First-principles data

RS-DDH run on tetragonal Ac₄O₄Br₃Cl (No. 107) finished: calculated bandgap energy = 6.3 eV
HSE06 hybrid DFT run on tetragonal AgInTe₂ (No. 122), point defect Bi_{In}, site fraction 1/10 (remark: doubtful) finished: calculated largest Eg near the Fermi energy = 1.114 eV, calculated occupied-unoccupied gap = 1.114 eV [observed: undoped AgInTe2 (I-42d): band gap 0.99 eV (300 K, indirect, absorption)]
DFT (PBEsol) run on VMn₃Te₈, point defect Cr_{Mn} in a sheet, site fraction 1/9 finished: energy of substitution = 0.1 eV
r2SCAN+rVV10 run on tetragonal Ir₅Sn₇ (No. 107), point defect Co_{Ir} (9-fold site), site fraction 1/15 finished: energy of substitution = 0.8 eV
r2SCAN meta-GGA run on c-BN finished: calculated bandgap energy = 5.0 eV [observed: band gap 6.4 eV (zincblende, 300 K, indirect)]
GAM run on chalcopyrite CdSnAs2 (I-42d), Fe substituting for Cd, 1 in 8 (remark: doubtful: it includes the strain energy of another functional's geometry) finished: energy of substitution = 1.3 eV
r2SCAN meta-GGA run on YTiSi2O7 (C2) finished: unit-cell parameter a = 6.643 angstrom, cell length b = 8.586 angstrom, unit-cell parameter c = 4.643 angstrom, conventional unit cell angle β = 100.5 deg
PBEsol+DMFT run on 2H-BaNiO₃ (No. 194), point defect Mn_{Ni}, site fraction 1/12 finished: largest screened d-shell local moment in the paramagnetic phase = 2.846 Bohr magnetons, highest instantaneous on-site magnetic moment of the d electrons = 3.075 Bohr magnetons